Calculated properties

compound & space group & system & theory & remark & result \\
\hline
Ba$_{6}$InGaO$_{10}$ & I$\bar{4}$2m & +3% biaxial strain in the (001) plane, other dimensions held & r2SCAN meta-GGA & without LO-TO splitting & highest phonon wavenumber at q = 0 (without LO–TO splitting) 605 cm⁻¹ \\
YScGa & P4/nmm & - & vdW-DF-cx & - & average volume per atom 23.3 A^3/atom \\